First-principles data

Crystal	Case	Functional	Remark	VBM depth below vacuum [eV]
MgAl2H8	sheet, +1.5% biaxial strain in its plane	DFT-PBEsol	-	7.70
Pt3S2Se6Sn	2D form	DFT-PBEsol	-	5.49
Sb2Te3	sheet, +1% biaxial strain in its plane	DFT-HSE06	-	5.38
BiSbSeTe2	2D form	HSEsol	doubtful	5.70
ordered W0.5Mo0.5S2	2D form	DFT-HSE06	-	6.30
chromium triiodide	2D form	HSEsol	-	6.36
platinum dioxide	2D form	revPBE	-	7.09
zirconium diselenide	2D form	DFT-HSE06	-	6.14
SSeW	2D form, biaxial strain ε∥ = -1%	DFT-PBEsol	doubtful	5.75
BiS3Sb	2D form, using the BiSbSe3 cell parameters	DFT-HSE06	doubtful	6.57
BiSbTe3	2D form, biaxial strain ε∥ = +0.5%	DFT-PBEsol	-	5.14
As4Se3S3	sheet, -1% uniaxial strain along a shortest lattice vector	DFT-HSE06	doubtful	6.20
germanium selenide	2D form	DFT-HSE06	-	4.42
Mo2SeTe3	sheet	DFT-r2SCAN	doubtful	5.25
indium monosulfide	2D form	PBEsol+D3(BJ)	-	6.25
MoSeTe	2D form	DFT-r2SCAN	-	5.20
BiGeS4Sb	2D form	DFT (LDA)	doubtful	5.72
Bi2SeS2	sheet	MS2	-	5.24
Sc2Se2Te	sheet	DFT-PBEsol	doubtful	5.38
ClPW	2D form, biaxial strain ε∥ = +4%	DFT-PBEsol	doubtful	6.18
ordered In0.5Ga0.5S0.25Se0.75	2D form, biaxial strain ε∥ = +2.4%	PW91	doubtful	6.01
InSbSe2Te	2D form, using the BiSbSe2Te cell parameters	DFT-HSE06	doubtful	6.08
ordered GeTe0.75Se0.25	2D form	HSEsol	-	4.65
tungsten disulfide	2D form	DFT-PBEsol	-	5.74
AsBrZr	2D form, uniaxial strain of +2.4% in the sheet plane, transverse to the shortest primitive vector, no Poisson relaxation	PW91	doubtful	5.30
CuF2	sheet	HSEsol	-	9.90
Ga3SSe2	2D form	DFT-PBEsol	doubtful	5.63
WMoSe4	sheet, +4.5% biaxial strain in its plane	HSE06@PBE	-	5.47
Pb2Si2S4TeSe3	sheet	DFT-HSE06	doubtful	5.40
S2Sb2SnTe2	2D form, biaxial strain ε∥ = -0.5%	revPBE	doubtful	4.37
AsPbSe	2D form	PBE+D3(BJ)	-	5.67
BiInSeTe2	2D form	DFT (LDA)	-	5.42